Simulation summary

crystal; symmetry; case; functional; result
Ni3PbO6; No. 146; -; r²SCAN+U; "largest local moment 1.69 μB; magnetisation μ0M 0.00 T; energy gain of the FM state over the most stable alternative spin configuration -2 meV per magnetic atom"
Ra3PbSe; Pnma; temperature: 300; Boltzmann equation in PET-MAD, on a structure that the potential relaxed and DFT didn't; "average κL at 300 K (MLIP, BTE) 0.41 W m⁻¹ K⁻¹; lattice thermal conductivity along the most conductive direction at 300 K from the Boltzmann transport equation with a machine-learned potential 0.53 W m⁻¹ K⁻¹; lattice thermal conductivity along the least conductive direction at 300 K (BTE, machine-learned potential) 0.30 W m⁻¹ K⁻¹; lattice thermal conductivity anisotropy ratio κ_max/κ_min at 300 K (BTE, machine-learned potential) 1.75; isotopically pure mean κL at 300 K (MLIP, BTE) 0.41 W m⁻¹ K⁻¹; phonon ⟨Γ/ω⟩ at 300 K (MLIP, BTE) 3.8 %"
α-CdSO4; Pmn21; -; at 0 K, r²SCAN; "largest clamped electro-optic coefficient 1.99 pm/V; maximum clamped n³r/ε (ε along the applied field) 1.27 pm/V; clamped n³r along the optimal direction 10.3 pm/V"
Ta2Sn5InS4; No. 187; -; r²SCAN+rVV10; formation enthalpy -0.6 eV per atom